Computed values

Q: What does r2SCAN with HSE06 band edges give for antisite Ti on the Cu sublattice in orthorhombic NaCuTiS3 in Pnma (in the growth limit that most favours this defect)?
A: The formation energy (EF = Eg/2) is 0.56 eV.

Q: What does r2SCAN + SOC give for tetragonal YFeBC in P4/nmm?
A: The magnetocrystalline anisotropy coefficient is -1.06 MJ/m³ and the magnetocrystalline anisotropy (MCA) is -0.33 meV per magnetic atom.

Task: estimate the HSE06 + SOC result for tetragonal YAgSe2 in P-42_1m.
Answer: intrinsic a-axis thermopower at 900 K 12 uV/K

Q: What does r2SCAN give for Au-197 Moessbauer spectrometry of tetragonal RuAuZn2 in P4/mmm?
A: The ΔEQ(Au) is -2.39 mm/s, the electric field gradient Vzz at Au is -22.6 ×10²¹ V/m² and the quadrupole asymmetry parameter for gold is 0.00.

Q: What does GW (G₀W₀@r2SCAN) give for tetragonal Cu2BeGeS4 in I-42m?
A: The calculated band gap is 1.66 eV.

Q: What does r2SCAN give for Hf-site Cr in O-Hf-Si glass (16.7 at.% Hf and 16.7 at.% Si, balance O) (averaged over sites) (remark: the same calculation in HSE06 failed its lab check; a learned potential made the glass)?
A: The (+2/+1) charge transition level above the VBM is -0.06 eV, the (+1/0) charge transition level above the VBM is 0.81 eV, the (0/-1) charge transition level above the VBM is 1.97 eV, the (-1/-2) charge transition level above the VBM is 4.07 eV and the (+2/0) charge transition level above the VBM is 0.38 eV.

Task: estimate the r2SCAN result for hexagonal Ag2P3O9 in P6_3/mcm.
Answer: spin-wave exchange stiffness D 457 meV Å² and micromagnetic exchange stiffness 0.99 pJ/m

Task: estimate the r2SCAN with HSE06 band edges result for the O self-interstitial in rhombohedral barium arsenate in R-3m (remark: further charges may be stable).
Answer: zero-phonon line for electron capture in charge state 0 3.22 eV

Q: What does r2SCAN+U give for orthorhombic Na2EuZnSb2 in Pmc2_1?
A: The Weiss temperature θW is -2.0 K.

Task: estimate the GW (G₀W₀@r2SCAN) result for tetragonal Ta2FePtSn2 in I-42d.
Answer: calculated band gap 0.99 eV

Task: estimate the r2SCAN+U shifted to the HSE06 gap result for monoclinic CsNiO2 in C2/m.
Answer: Abbe value 8.9

Task: estimate the r2SCAN result for orthorhombic TiMnCo in Imma.
Answer: energy above hull (E_hull) 53 meV/atom